According to r²SCAN with semicore states, a Zn atom (bonded to 4 O at 1.92 to 2.07 Å) in amorphous InGaZnO4 (defect-free, quenched sample 5) (remark: such values missed their lab check; a learned potential made the glass) has a quadrupole coupling C_Q of ⁶⁷Zn of -16.6 MHz.